{"formula": "Tl2AgBiF6", "sg": "C2/m", "xc": "r²SCAN", "Bi quadrupolar coupling magnitude [MHz]": 63.5, "highest ν_NQR(Bi) [MHz]": 10.5}
{"formula": "HoCrO4 (holmium chromate)", "sg": "I4122", "xc": "r2SCAN+U", "O quadrupolar coupling magnitude [MHz]": 2.62, "highest ν_NQR(O) [MHz]": 0.695}
{"formula": "PbFeCr2F8", "sg": "P-1", "xc": "r2SCAN+U", "Cr quadrupolar coupling magnitude [MHz]": 4.41, "highest ν_NQR(Cr) [MHz]": 2.22}
{"formula": "Cs2PuB2O7", "sg": "C2/c", "xc": "r2SCAN+U", "B quadrupolar coupling magnitude [MHz]": 2.45, "highest ν_NQR(B) [MHz]": 1.26}
{"formula": "Cu6GaO8Br", "sg": "Fm-3m", "xc": "r²SCAN", "Ga quadrupolar coupling magnitude [MHz]": 14.4, "highest ν_NQR(Ga) [MHz]": 7.92, "bromine electric field gradient (V_zz) [×10²¹ V/m²]": 1.19, "η of the EFG at Br": 0.53, "Br quadrupolar coupling magnitude [MHz]": 8.87, "highest ν_NQR(Br) [MHz]": 4.64}
{"formula": "BaSrMgCl6", "sg": "P-31c", "xc": "r2SCAN+rVV10", "Sr quadrupolar coupling magnitude [MHz]": 22.9, "highest ν_NQR(Sr) [MHz]": 3.82, "magnesium electric field gradient (V_zz) [×10²¹ V/m²]": -0.055, "η of the EFG at Mg": 0.00, "Mg quadrupolar coupling magnitude [MHz]": 0.263, "highest ν_NQR(Mg) [MHz]": 0.079}
{"formula": "PdCu2Au", "sg": "I4/mmm", "xc": "r²SCAN", "Cu quadrupolar coupling magnitude [MHz]": 4.30, "highest ν_NQR(Cu) [MHz]": 2.15}
{"formula": "CoTaTe2", "sg": "P21/c", "xc": "r2SCAN+rVV10", "Ta quadrupolar coupling magnitude [MHz]": 1811, "highest ν_NQR(Ta) [MHz]": 373}
{"formula": "ZrTi3Mo2", "sg": "P4/mmm", "xc": "r²SCAN", "Mo quadrupolar coupling magnitude [MHz]": 2.82, "highest ν_NQR(Mo) [MHz]": 0.845}
{"formula": "CrCo2Zn", "sg": "P4/mmm", "xc": "r²SCAN", "Co quadrupolar coupling magnitude [MHz]": 24.5, "highest ν_NQR(Co) [MHz]": 5.25, "zinc electric field gradient (V_zz) [×10²¹ V/m²]": -1.79, "η of the EFG at Zn": 0.08, "Zn quadrupolar coupling magnitude [MHz]": 5.27, "highest ν_NQR(Zn) [MHz]": 1.58}
{"formula": "TiNbB4", "sg": "Immm", "xc": "r²SCAN", "Nb quadrupolar coupling magnitude [MHz]": 28.9, "highest ν_NQR(Nb) [MHz]": 4.79, "boron electric field gradient (V_zz) [×10²¹ V/m²]": 0.17, "η of the EFG at B": 0.14, "B quadrupolar coupling magnitude [MHz]": 0.167, "highest ν_NQR(B) [MHz]": 0.084}
{"formula": "BaCa2F7", "sg": "C2/m", "xc": "r²SCAN", "Ca quadrupolar coupling magnitude [MHz]": 1.60, "highest ν_NQR(Ca) [MHz]": 0.339}
{"formula": "InVSbO6", "sg": "C2/c", "xc": "r2SCAN+U", "V quadrupolar coupling magnitude [MHz]": 8.58, "highest ν_NQR(V) [MHz]": 1.84, "antimony electric field gradient (V_zz) [×10²¹ V/m²]": -7.52, "η of the EFG at Sb": 0.71, "Sb quadrupolar coupling magnitude [MHz]": 98.7, "highest ν_NQR(Sb) [MHz]": 27.4}
{"formula": "MnAl2Te4", "sg": "I-42m", "xc": "r2SCAN+rVV10", "Al quadrupolar coupling magnitude [MHz]": 0.151, "highest ν_NQR(Al) [MHz]": 0.045, "tellurium electric field gradient (V_zz) [×10²¹ V/m²]": -27.1, "η of the EFG at Te": 0.60}
{"formula": "Rb2Mn2C12O12·2H2O", "sg": "P21/c", "xc": "r2SCAN+rVV10", "Mn quadrupolar coupling magnitude [MHz]": 28.7, "highest ν_NQR(Mn) [MHz]": 8.11}
{"formula": "Ta2VCo9", "sg": "P4/mmm", "xc": "r²SCAN", "V quadrupolar coupling magnitude [MHz]": 0.481, "highest ν_NQR(V) [MHz]": 0.103}
{"formula": "BaCu6Al12", "sg": "R-3m", "xc": "r²SCAN", "Cu quadrupolar coupling magnitude [MHz]": 5.95, "highest ν_NQR(Cu) [MHz]": 2.99}
{"formula": "NbOF3 (niobium oxytrifluoride)", "sg": "Aem2", "xc": "r2SCAN+rVV10", "O quadrupolar coupling magnitude [MHz]": 1.47, "highest ν_NQR(O) [MHz]": 0.403}
{"formula": "SrAuScS3", "sg": "Pnma", "xc": "r²SCAN", "Sc quadrupolar coupling magnitude [MHz]": 7.42, "highest ν_NQR(Sc) [MHz]": 1.47}
{"formula": "LiCuPaS3", "sg": "P21/m", "xc": "r²SCAN", "Cu quadrupolar coupling magnitude [MHz]": 1.90, "highest ν_NQR(Cu) [MHz]": 0.985}
{"formula": "CaTiN2", "sg": "R-3m", "xc": "r²SCAN", "Ti quadrupolar coupling magnitude [MHz]": 3.41, "highest ν_NQR(Ti) [MHz]": 0.730, "nitrogen electric field gradient (V_zz) [×10²¹ V/m²]": -0.20, "η of the EFG at N": 0.00, "N quadrupolar coupling magnitude [MHz]": 0.100, "highest ν_NQR(N) [MHz]": 0.075}
{"formula": "Pd6ZnAl", "sg": "P4/mmm", "xc": "r²SCAN", "Al quadrupolar coupling magnitude [MHz]": 0.806, "highest ν_NQR(Al) [MHz]": 0.242}
{"formula": "InTaF6", "sg": "P1", "xc": "r²SCAN", "Ta quadrupolar coupling magnitude [MHz]": 342, "highest ν_NQR(Ta) [MHz]": 73.1}
{"formula": "CuVS3", "sg": "Pnma", "xc": "r²SCAN", "V quadrupolar coupling magnitude [MHz]": 5.75, "highest ν_NQR(V) [MHz]": 1.23}